Simulation summary

cubic Fe2GaSi (No. 221) was studied in DFT (r2SCAN), where its electron occupation of the 3d subshell per iron atom equals 7.2, its mean energy of the filled iron 3d states measured from the Fermi level equals -1.57 eV, its electron occupation of the 4s subshell per gallium atom equals 1.0, its mean energy of the filled gallium 4s states measured from the Fermi level equals -7.97 eV, its electron occupation of the 4p subshell per gallium atom equals 2.3 and its mean energy of the filled gallium 4p states measured from the Fermi level equals -4.75 eV.
Within DFT (r2SCAN), monoclinic Pb2TiO(SeO3)2ClF (No. 4) is found to have an electron occupation of the 6s subshell per lead atom of 1.9, a barycentre of the filled part of the Pb 6s band referenced to the valence band edge E_v of -5.33 eV, an electron occupation of the 6p subshell per lead atom of 0.9, a barycentre of the filled part of the Pb 6p band referenced to the valence band edge E_v of -2.82 eV, an electron occupation of the 3d subshell per titanium atom of 1.9 and a barycentre of the filled part of the Ti 3d band referenced to the valence band edge E_v of -3.53 eV.
tetragonal La5AuSe8 (No. 82) was studied in r²SCAN+rVV10, where its energy above the ground-state hull equals 87 meV per atom, its E_coh equals 5.36 eV per atom, its mass density equals 6.88 g/cm3 and its formation energy E_f calculated with spin–orbit coupling (SOC) equals -2.029 eV per atom.
Hf3Ni2Ge3 (Cmcm) was studied in DFT (r2SCAN), where its real part of the dielectric constant at a wavelength of 633 nm equals 4.2 and its dielectric loss factor ε″ at 633 nm wavelength equals 18.